Calculated properties

r²SCAN predicts that the vanadium chromium carbide V4CrC4 (I4/m) has an atomic volume of 9.9 Å³/atom.